BaRuTeO6 (P312) by r2SCAN meta-GGA => bulk modulus K 98 GPa
ordered TbTe$_{0.25}$Se$_{0.75}$ (P6$_3$/mmc, no. 194) by r²SCAN+rVV10 => volume per atom 24.9 Å³ per atom
Ba$_2$O$_5$W (0 0 1) surface (Pnma, no. 62) by r2SCAN meta-GGA => surface energy per unit area 0.48 J m-2
Cu$_6$IO$_8$Y (Fm$\bar{3}$m, no. 225) by r2SCAN meta-GGA => crystal elongation from the Wulff construction 1, equilibrium crystal shape (ECS) flatness 1, surface energy weighted by Wulff facet area fractions 0.797 J m-2, E$_f$ of a 5 nm nanoparticle -1.137 eV atom⁻¹
AlO$_7$Sn$_2$Tb (P2$_1$/c, no. 14) by r²SCAN+rVV10 => bulk modulus K 115 GPa
Fe$_4$Nb$_4$Si$_7$ (I4/mmm, no. 139) by r2SCAN meta-GGA => average vacancy-set energy 1.48 eV
Ag$_3$P$_4$S$_{12}$Tl$_5$ (C2/c, no. 15) by DD-r²SCANH with spin-orbit coupling => difference between the lowest direct and fundamental band gaps (E$_{dir}$ − E$_g$) in DD-r2SCANH 0.05 eV
O$_4$Rb$_5$Y (0 1 0) surface (Pmmn, no. 59) by r2SCAN meta-GGA => surface energy per unit area 0.39 J m-2
Ca$_2$NZn (Cmcm, no. 63) by r2SCAN meta-GGA => D$_{calc}$ 3.26 g/cm^3, energy relative to competing phases 61 meV/atom, cohesive energy 3.27 eV atom⁻¹, N(E$_F$) 0.34 per eV per atom
Li$_3$Mg (Pmm2, no. 25) by r²SCAN+rVV10 => shear modulus 8 GPa, Young's modulus 21 GPa
Co$_2$SiV (1 1 0) surface (Fm$\bar{3}$m, no. 225) by r2SCAN meta-GGA => work function 4.65 eV
Ca3Mo2O7 (Cmc21) by r²SCAN+U => D$_{calc}$ 4.62 g/cm^3, energy relative to competing phases 12 meV/atom